Simulation summary

| crystal | case | theory | remark | activation energy for molecular desorption from the Arrhenius equation at 250 °C [eV] | log10 of the desorption prefactor of the molecularly adsorbed species in s⁻¹ at 250 °C | common logarithm of k_des in s⁻¹ for the molecularly adsorbed species leaving intact at 150 °C | common logarithm of k_des in s⁻¹ for the molecularly adsorbed species leaving intact at 250 °C | common logarithm of k_des in s⁻¹ for the molecularly adsorbed species leaving intact at 350 °C |
|---|---|---|---|---|---|---|---|---|
| methylated amorphous SiO2 (a model of SiOCH), with 2.8 Si-CH3 and 1.4 OH per nm² | RuO4 adsorbed on a full inhibitor layer of methanesulfonic acid (bound by MeSO3H + OH* → CH3SO3* + H2O; 0.7 per nm²), 1.45 nm² cell | transition-state theory on r²SCAN+rVV10 | not checked against measurements; one patch of a glass that a learned potential made; the slab may have a lower form; with estimated vibrations | 0.37 | 15.4 | 11.0 | 11.9 | 12.4 |